compound, system, theory, remark, nuclear quadrupole coupling constant C_Q of ²H [MHz], η (EFG)
amorphous oxide of In and Ga in the atomic ratio 1:2, "H atom (neighbours Ga at 1.53 Å (which has 3 O), Ga at 2.08 Å (5 O); nearest O at 2.26 and 2.42 Å) at interstitial H (charge -1; as H on metal; nearest metals Ga at 1.5 Å, Ga at 2.1 Å, In at 2.8 Å, Ga at 2.8 Å and In at 2.9 Å)", LAK on r2SCAN geometries, "such values missed their lab check, which had only other elements; a learned potential made the glass; usually not the lowest form at this charge", 0.093, 0.14